Calculated properties

Co(0001) with adsorbed SF6 and no other surface species or termination layer, coverage 1.19 per nm², intact
functional: rev-vdW-DF2
remark: the same calculation in r2SCAN+rVV10 missed its lab check; at best metastable, as a reacted form is lower in r2SCAN+rVV10
adsorption energy (negative if bound): -0.19 eV